Calculated properties

- RuZn₄ intermetallic (space group #87), (101) face: r²SCAN electron work function 4.4 eV
- orthorhombic CaTiO₃ (space group #62), hydrogen interstitial (Hᵢ): r2SCAN, against HSE06's band edges formation energy of interstitial H⁺ with the Fermi level at the valence band maximum (H₂ gas reference) -1.76 eV
- MgGe(BO3)2 (space group R-3): HSE06 calculated minimum direct band gap 6.71 eV, calculated electronic band gap Eg with SOC included 6.55 eV
- olivine-type LiScSiO₄, (010) face: r2SCAN+rVV10 surface energy γ 1.3 J/m^2
- silver bismuth telluride (Ag₃BiTe₄) (space group #10): r2SCAN+rVV10 mean atomic volume 29 A^3/atom
- mercury tin arsenide (HgSnAs₂) (space group #122), (101) face: r2SCAN+rVV10 surface energy γ 0.5 J/m^2
- TiNb7Si8O32 (space group I-42m): r²SCAN mass density 4.70 g/cm3, formation energy with respect to competing phases 98 meV per atom, cohesive energy per atom 6.55 eV atom⁻¹, DOS at EF 0.14 per eV per atom
- indium aluminum oxide (In₃₁AlO₄₈) (space group #146): r2SCANh calculated electronic band gap Eg with SOC included 2.71 eV, mass density 7.24 g/cm3, formation energy with respect to competing phases 31 meV per atom
- Ge₂TeS (space group #11): r2SCAN+rVV10 mass density 5.26 g/cm3, formation energy with respect to competing phases 88 meV per atom, cohesive energy per atom 3.52 eV atom⁻¹
- potassium thulium oxide (KTmO₂) (space group #166): r²SCAN (remark: 4f moments left out) total magnetic moment per atom 0.0 μB/atom
- Pb₂SiSe₄ (space group #14): HSE06 calculated electronic band gap 2.4 eV
- silver cadmium aluminum selenide (AgCd₂AlSe₄) (space group #31): HSE06+D3 mean atomic volume 26 A^3/atom
- zirconium nickel gallium antimonide (Zr₂Ni₂GaSb) (space group #160): r2SCAN+rVV10 mass density 7.63 g/cm3, cohesive energy per atom 5.40 eV atom⁻¹
- BiAl(BO3)2 (space group R-3): r²SCAN self-trapping energy of the electron polaron 1.07 eV, electron polaron level depth (E_CBM − ε_pol) 2.51 eV
- indium arsenide (InAs): r²SCAN heat of formation -0.4 eV atom⁻¹ [lab value: formation enthalpy = -58.6 kJ/mol (298 K)]
- Y16Hf4N21 (space group P-4), no spin: r²SCAN heat of formation -1.9 eV atom⁻¹